{"compound": "Hf4TiZrS12", "system": "two-dimensional structure", "method": "GGA-PBEsol", "ΔE_mix vs. isostructural 2D ZrHf2S6 and 2D TiHf2S6 [meV/atom]": 2.375}